Calculated properties

According to DFT (r2SCAN), trigonal PmTa26C27 (P-3m1, No. 164) has a mass density of 14.08 g cm⁻³, a decomposition energy ΔEd (compound minus competing phases) of 28 meV/atom and a D(EF) of 0.29 per eV per atom.
At the HSEsol level, LiCd15Ge15BiAs32 (P-4) shows a cell volume per atom of 25 Å3/atom.